Computed values

Calculations on GeTiCSn (Pmm2) (+0.5% biaxial strain in the (001) plane) with PBE yield a mean density of states in a window of roughly ±0.2 eV centred on E$_{F}$ of 0.648 states/eV per atom, a strain energy per atom of 0.284 meV atom⁻¹ and an average in-plane normal stress (+ tensile, − compressive) of 0.434 GPa.